Computed values

When Ti2NbHfO8 in Cm (under biaxial strain of +0.75% in the (001) plane) is calculated with DFT (PBE), the atomic volume is 13.5 A^3/atom.
We ran DFT (PBEsol) on B3NPAs in P3m1 and found that its atomic volume is 10.4 A^3/atom.
When V3MoO8 in C2/m (under biaxial strain of -0.75% in the (001) plane) is calculated with DFT (PBEsol) (remark: doubtful), the atomic volume is 9.9 A^3/atom.
We ran PBE+U on AlFe2F9 in P-3m1 and found that its atomic volume is 13.8 A^3/atom.
When Fe3PdCo3 in R3 is calculated with DFT (PBEsol), the atomic volume is 11.5 A^3/atom.
We ran PET-OMat-S (machine-learned potential) on ordered Sc0.25Ga0.25Al0.5N in P3m1 and found that its atomic volume is 11.9 A^3/atom.
When Ga5AlAs6 in Pm is calculated with DFT (PBEsol), the atomic volume is 22.8 A^3/atom.
When Ni4Co2PtMn in Pmm2 is calculated with DFT (PBEsol), the atomic volume is 11.2 A^3/atom.